## As2GaIn(11-20) surface (P3m1, No. 156), 6.2 Å film
PBEsol results
specific surface energy: 0.53 J/m²

## Ni2Ge (P63/mmc), (10-10) surface, 3.4 Å film
PET-OMat-S (machine-learned potential) results
specific surface energy: 1.52 J/m²

## thortveitite-type In2Ge2O7 (C2/m), (110) surface, 5.3 Å film
PET-OMAD-S (machine-learned potential) results
specific surface energy: 1.00 J/m²

## Na6Sn2Zn(010) surface (C2/m, No. 12), 8.1 Å film
PET-OMat-S (machine-learned potential) results
specific surface energy: 0.34 J/m²